Computed values

Hf2TiNbO8 in I-4m2 by r2SCAN (remark: doubtful: it includes the strain energy of another functional's geometry) → energy of mixing from HfNbO4 and HfTiO4 in the I41/amd structure -32.70 meV/atom